Task: estimate the transition-state theory on PBEsol with r²SCAN+rVV10's prefactor result for a single zirconium atom on the (100) face of copper (remark: the same calculation in r2SCAN+rVV10 missed its lab check on barriers; the prefactor is assumed, and may be tenfold off).
Answer: k_ex per path, adatom ↔ surface atom (T = 25 °C) 13 s⁻¹, k_ex per path, adatom ↔ surface atom (T = 100 °C) 2500 s⁻¹, k_ex per path, adatom ↔ surface atom (T = 250 °C) 980000 s⁻¹ and k_ex per path, adatom ↔ surface atom (T = 400 °C) 2.7e+07 s⁻¹

Q: What does transition-state theory on r²SCAN+rVV10 with PBEsol's prefactor give for a single Co adatom on Al(111) with Mo in a quarter of its top layer (remark: not checked against measurements; the adatom is metastable, as it's lower once it enters or rearranges the surface; the adatom is partly embedded, or the surface buckles under it; functionals disagree on its spin; the slab's magnetism may be an artefact; the added element's arrangement is assumed; the prefactor is assumed, and may be tenfold off)?
A: The k_ex per path, adatom ↔ surface atom (T = 25 °C) is 5.3e+06 s⁻¹, the k_ex per path, adatom ↔ surface atom (T = 100 °C) is 8.7e+07 s⁻¹, the k_ex per path, adatom ↔ surface atom (T = 250 °C) is 2.1e+09 s⁻¹ and the k_ex per path, adatom ↔ surface atom (T = 400 °C) is 1.3e+10 s⁻¹.

Task: estimate the transition-state theory on PBEsol with r²SCAN+rVV10's prefactor result for a single Ti adatom on Au(111) under 3% of biaxial compression (remark: not checked against measurements; the adatom is metastable, as it's lower once it enters or rearranges the surface; the prefactor is assumed, and may be tenfold off).
Answer: k_ex per path, adatom ↔ surface atom (T = 25 °C) 15000 s⁻¹, k_ex per path, adatom ↔ surface atom (T = 100 °C) 690000 s⁻¹, k_ex per path, adatom ↔ surface atom (T = 250 °C) 5.3e+07 s⁻¹ and k_ex per path, adatom ↔ surface atom (T = 400 °C) 6e+08 s⁻¹